Computed values

Ga5AlP2Sb4 (P3m1, trigonal) | r2SCAN | lowest ω_opt(Γ) (< 0 if imaginary) 33.44 cm^-1
GaAl3AsSb3 (R3m), -3% uniaxial strain along [1-100] | r2SCAN | lowest ω_opt(Γ) (< 0 if imaginary) 41.98 cm^-1
AgMgRhH6 (F-43m, cubic) | AM05 | lowest ω_opt(Γ) (< 0 if imaginary) -306.8 cm^-1 | mean high-frequency relative permittivity 6.296 | mean long-wavelength refractive index 2.509 | linear birefringence (e-ray index minus o-ray index) 0.000
monoclinic BaBiO3 (C2/m, monoclinic), (001) plane strained biaxially by -1% | SevenNet-l3i5 (machine-learned potential) | lowest ω_opt(Γ) (< 0 if imaginary) 55.56 cm^-1
ZnN2F2 (C2/m, monoclinic), at 1 GPa | PBEsol+D3 | lowest ω_opt(Γ) (< 0 if imaginary) 83.86 cm^-1
Cd2YSnN (P4/mmm, tetragonal) | PET-OMat-S (machine-learned potential) | lowest ω_opt(Γ) (< 0 if imaginary) -28.38 cm^-1
BeCd4SSe4 (R3m, rhombohedral) | PBEsol | lowest ω_opt(Γ) (< 0 if imaginary) 25.29 cm^-1
B6P (R-3m, rhombohedral), at 5 GPa | PBEsol | lowest ω_opt(Γ) (< 0 if imaginary) 323.9 cm^-1 | directionally averaged lattice thermal conductivity κL at 300 K 217.8 W m-1 K-1 | lattice thermal conductivity perpendicular to the c axis at 300 K 230.4 W m-1 K-1 | c-axis phonon thermal conductivity κph at T = 300 K 192.6 W m-1 K-1 | isotopically pure lattice thermal conductivity κ_pure at 300 K, averaged over x, y and z 246.0 W m-1 K-1 [measured: B6P (R-3m) at ambient pressure: thermal conductivity 0.38 W/(cm K) (polycrystal, 298 K, impure oligocrystalline sample); B6P (rhombohedral, R-3m) at ambient pressure: thermal conductivity 0.38 W/(cm K); B6P (boron carbide type, R-3m) at ambient pressure: thermal conductivity 38 W/(m K) (polycrystal, 300 K)]
CsKBiF6 (P3m1, trigonal) | HSE06 | lowest ω_opt(Γ) (< 0 if imaginary) -42.95 cm^-1
full-Heusler Fe2GaV, (001) plane strained biaxially by -1.5% | PET-MAD-S 1.6 (machine-learned potential) | lowest ω_opt(Γ) (< 0 if imaginary) 233.7 cm^-1
Ga2Al2AsSb3 (P3m1) | HSE06 | lowest ω_opt(Γ) (< 0 if imaginary) 42.19 cm^-1
Sr2HfS4 (Pbam) | r2SCAN | lowest ω_opt(Γ) (< 0 if imaginary) 19.33 cm^-1 | mean high-frequency relative permittivity 5.388 | mean long-wavelength refractive index 2.321
GaAl3Sb4 (P-4m2, tetragonal) | r2SCAN | lowest ω_opt(Γ) (< 0 if imaginary) 56.75 cm^-1 | directionally averaged lattice thermal conductivity κL at 300 K 41.36 W m-1 K-1 | lattice thermal conductivity perpendicular to the c axis at 300 K 42.89 W m-1 K-1 | c-axis phonon thermal conductivity κph at T = 300 K 38.31 W m-1 K-1 | isotopically pure lattice thermal conductivity κ_pure at 300 K, averaged over x, y and z 42.37 W m-1 K-1
MgMoN2 (P63/mmc) | PBEsol | lowest ω_opt(Γ) (< 0 if imaginary) 122.5 cm^-1 | mean high-frequency relative permittivity 11.45 | mean long-wavelength refractive index 3.384
SrPtGe3 (I4mm), +3.6% uniaxial strain along [001], other dimensions held | PET-MAD-S 1.6 (machine-learned potential) | lowest ω_opt(Γ) (< 0 if imaginary) 81.37 cm^-1
Cd7STe6 (R-3m, rhombohedral) | PBEsol | lowest ω_opt(Γ) (< 0 if imaginary) -31.13 cm^-1
As3PSe6 (Pm, monoclinic), constrained to the As3PTe6 lattice | rVV10 | lowest ω_opt(Γ) (< 0 if imaginary) -104.4 cm^-1
La2CuAg (R3m) | PET-OMat-S (machine-learned potential) | lowest ω_opt(Γ) (< 0 if imaginary) 59.16 cm^-1
Na2LaO6I (R-3, rhombohedral) | PBEsol | lowest ω_opt(Γ) (< 0 if imaginary) 97.98 cm^-1 | mean high-frequency relative permittivity 3.731 | mean long-wavelength refractive index 1.931 | linear birefringence (e-ray index minus o-ray index) -0.005
Nb4Pt (Fmmm, orthorhombic) | r2SCAN | lowest ω_opt(Γ) (< 0 if imaginary) 52.46 cm^-1
Cs3RbAu2AsP (Pm, monoclinic) | r2SCAN | lowest ω_opt(Γ) (< 0 if imaginary) 32.51 cm^-1
CaAg2S2 (I41/amd, tetragonal) | PET-OMAD-S (machine-learned potential) | lowest ω_opt(Γ) (< 0 if imaginary) -26.74 cm^-1
InAlPAs (R3m, rhombohedral) | SevenNet-l3i5 (machine-learned potential) | lowest ω_opt(Γ) (< 0 if imaginary) 55.72 cm^-1
Ru2Pt (Immm, orthorhombic) | PBEsol | lowest ω_opt(Γ) (< 0 if imaginary) 129.8 cm^-1 | λ 0.378 | electron mean free path λ (300 K) 7.770 nm